When Ta2VC3 [No. 129] (using the Ta2NbC3 cell parameters) is calculated with r2SCAN meta-GGA, the mean distance to the nearest neighbour is 2.144 Å and the mean distance from the V site to its 6 nearest neighbours is 2.205 Å. We ran r²SCAN+D3(BJ) on ordered Hf0.5Zr0.5S2 [No. 12] (-4.5% axial strain along [010] at fixed cross-section) and found that its mean distance to the nearest neighbour is 2.521 Å, its shortest distance from S to its first shell of neighbours is 2.509 Å and its longest distance from S to its first shell of neighbours is 2.564 Å. When BaLaCa2Pt [No. 123] (using the BaSrCa2Pt cell parameters) is calculated with DFT (PBEsol), the mean distance to the nearest neighbour is 3.113 Å and the mean distance from the La site to its 2 nearest neighbours is 2.968 Å. When Hg7Se6Te [No. 160] (using the Cd7Se6Te cell parameters) is calculated with r2SCAN meta-GGA, the mean distance to the nearest neighbour is 2.666 Å and the mean distance from the Hg site to its 4 nearest neighbours is 2.684 Å. When Mn2YBiO6 [No. 146] (using the Mg2YBiO6 cell parameters) is calculated with r2SCAN meta-GGA, the mean distance to the nearest neighbour is 2.048 Å and the mean distance from the Mn site to its 6 nearest neighbours is 2.029 Å. When rhombohedral tungsten disulfide ([1-100]–[11-20] shear strain: +1.5%) is calculated with r²SCAN+D3(BJ), the mean distance to the nearest neighbour is 2.399 Å, the shortest distance from W to its first shell of neighbours is 2.399 Å and the longest distance from W to its first shell of neighbours is 2.411 Å. We ran r2SCAN meta-GGA on chromium monogermanide [No. 198] (under biaxial strain of +1.5% in the (001) plane, other dimensions fixed) and found that its mean distance to the nearest neighbour is 2.490 Å, its shortest distance from Ge to its first shell of neighbours is 2.490 Å and its longest distance from Ge to its first shell of neighbours is 3.017 Å. When SrAu2As2 [No. 139] (using the SrPd2As2 cell parameters) is calculated with r2SCAN meta-GGA, the mean distance to the nearest neighbour is 2.660 Å and the mean distance from the Au site to its 4 nearest neighbours is 2.598 Å. When CaGa4 [No. 139] (using the BaGa4 cell parameters) is calculated with r2SCAN meta-GGA, the mean distance to the nearest neighbour is 2.779 Å and the mean distance from the Ca site to its 16 nearest neighbours is 3.495 Å. When lithium thiogallate [No. 115] (using the LiInS2 cell parameters) is calculated with r2SCAN meta-GGA, the mean distance to the nearest neighbour is 2.412 Å and the mean distance from the Ga site to its 4 nearest neighbours is 2.373 Å. We ran r2SCAN meta-GGA on IrAgCu3 [No. 8] (under biaxial strain of +3.6% in the (001) plane, other dimensions fixed) and found that its mean distance to the nearest neighbour is 2.622 Å, its shortest distance from Ag to its first shell of neighbours is 2.775 Å and its longest distance from Ag to its first shell of neighbours is 2.800 Å. When Sc2CrN3 [No. 139] (using the Sc2TiN3 cell parameters) is calculated with r2SCAN meta-GGA, the mean distance to the nearest neighbour is 2.134 Å and the mean distance from the Cr site to its 6 nearest neighbours is 2.178 Å.